DFT results

Within B3LYP-D4/C-PCM, third intermediate, HF2⁻(aq) cleavage of Si-O in Si(OSiH3)F2-OSiH3 (cluster model of SiO2) (2 further explicit waters, etchant at 1 mol/L, associative path; at this point: adduct) is found to have a Si-O distance (bond to the leaving group) of 1.939 Å.
the first transition state in the aqueous cleavage of the Si-O bond of Si(OH)3-OSi(NH2)3 (a cluster model of silicon oxynitride) by HF (3 further explicit waters, etchant at 1 mol/L, associative path; at this point: Si-F forms) was studied in B3LYP-D4/C-PCM, where its Si-O distance (bond to the leaving group) equals 1.657 Å, its magnitude of the imaginary frequency equals 182 cm-1, its Si-F distance (forming bond) equals 2.258 Å and its angle between the forming bond and the bond to the leaving group equals 176 degrees.
Within B3LYP-D4/C-PCM, the second transition state for Si–O bond breaking in aqueous SiGe etching by H2O with the aid of H3PO4 (cluster model SiH(GeH3)2-OH) (3 further explicit waters, etchant at 1 mol/L, associative path; at this point: Si-O breaks and H transfer) is found to have a Si-O distance (bond to the leaving group) of 2.259 Å and a magnitude of the imaginary frequency of 224 cm-1.
the intermediate in the aqueous cleavage of the Si-O bond of Si(NH2)(OH)2-OSiH3 (a cluster model of silicon oxynitride) by water (helped by NH3) (3 further explicit waters, etchant at 1 mol/L, associative path; at this point: adduct) was studied in B3LYP-D4/C-PCM, where its Si-O distance (bond to the leaving group) equals 1.761 Å.
Within B3LYP-D4/C-PCM, the second transition state in the aqueous cleavage of the Si-O bond of Si(NH2)(OH)2-OSiH3 (a cluster model of silicon oxynitride) by HF with HCl (3 further explicit waters, etchant at 1 mol/L, its parts already together, associative path; at this point: H transfer) is found to have a Si-O distance (bond to the leaving group) of 1.825 Å and a magnitude of the imaginary frequency of 557 cm-1.
Within B3LYP-D4/C-PCM, the first intermediate in the aqueous cleavage of the Si-O bond of SiF3-OGa(OH)2(H2O) (a cluster model of a silicate of Ga) by water (helped by H3PO4) (3 further explicit waters, etchant at 1 mol/L, associative path; at this point: adduct) is found to have a Si-O distance (bond to the leaving group) of 1.620 Å.
the third intermediate in the aqueous cleavage of the Si-O bond of Si(OH)2F-OSi(OH)3 (a cluster model of SiO2) by water (2 further explicit waters, in pure water, associative path; at this point: adduct) was studied in B3LYP-D4/C-PCM, where its Si-O distance (bond to the leaving group) equals 1.916 Å.
Within B3LYP-D4/C-PCM, the third transition state in the aqueous cleavage of the Si-O bond of SiF3-OZr(OH)3 (a cluster model of a silicate of Zr) by HF with H3O⁺ (3 further explicit waters, etchant at 1 mol/L, its parts already together, associative path; at this point: Si-O forms) is found to have a Si-O distance (bond to the leaving group) of 1.723 Å, a magnitude of the imaginary frequency of 57 cm-1, a Si-O distance (forming bond) of 2.997 Å and an angle between the forming bond and the bond to the leaving group of 73 degrees.